{"formula": "hexagonal CrTi6C4Al", "sg": "P-6m2", "xc": "r2SCAN", "net moment [μB per atom]": 0.20}
{"formula": "rhombohedral VTaGe2", "sg": "R-3m", "xc": "PBE", "net moment [μB per atom]": 0.22}